1. orthorhombic CaPtGe in No. 62: DFT (r2SCAN) bulk modulus 100 GPa
2. tetragonal Sr₃LaV₃O₁₀ in No. 123: DFT (r2SCAN) bulk modulus 172 GPa
3. rhombohedral La₄Mg₃In in No. 166: r2SCAN+rVV10 bulk modulus 38 GPa
4. hexagonal Li₂BaPt₃ in No. 191: DFT (r2SCAN) bulk modulus 94 GPa
5. tetragonal NiIn₃ in No. 136: r2SCAN+rVV10 bulk modulus 75 GPa
6. orthorhombic Ag₅Au₂Al in No. 55: DFT (r2SCAN) bulk modulus 117 GPa
7. trigonal CoAuSn₂ in No. 164: DFT-PBEsol bulk modulus 121 GPa
8. tetragonal Ba₃VO₅ in No. 130: r2SCAN+U bulk modulus 66 GPa